Task: estimate the r2SCAN with HSE06 band edges result for a H interstitial defect in orthorhombic Bi4Cu4S9 in Pnma, no. 62.
Answer: trap level Et − Ev (−1/+1) 1.32 eV and trap depth Ec − Et (−1/+1) 0.23 eV